Calculated properties

compound & case & functional & remark & migration barrier (along [001]) [eV] & activation energy of diffusion, formation plus migration (along [001], stoichiometric crystal at 300 °C) [eV] & saddle-point energy relative to the unreconstructed defect (along [001]) [eV] & migration barrier (across [001]) [eV] & activation energy of diffusion, formation plus migration (across [001], stoichiometric crystal at 300 °C) [eV] & migration barrier counted from the lowest metastable state on its path (across [001]) [eV] \\
\hline
Zr atom adsorbed on Si-terminated C49-ZrSi2(110) & most stable rearrangement of the surface atoms found with 1×1 periodicity & RPBE & the same calculation in r2SCAN missed its lab check on pure metals' adatoms; its lowest form is Si vacancy plus Zr on Si's site plus 2 × Si adatom; a lower path may exist; may include the magnetism of the slab's underside; this form of the face wouldn't be stable in equilibrium & 1.26 & 1.96 & 0.24 & 2.83 & 3.52 & 1.81 \\